With r2SCAN meta-GGA, we obtain for orthorhombic CrPd3Rh5 [Imm2] (remark: doubtful) a density of states within about 0.2 eV of the Fermi energy of 1.087 states/eV per atom, a spin polarization P close to the Fermi level of -8.89 % and a max. atomic spin moment ms of 3.038 Bohr magnetons.
With WC, we obtain for cubic Ti3Sn [Pm-3m] ((001) biaxial strain, ε = -1.6%) (remark: doubtful: the average over energy may be far from the value at the Fermi level itself, and can even change the other way) a density of states within about 0.2 eV of the Fermi energy of 1.443 states/eV per atom.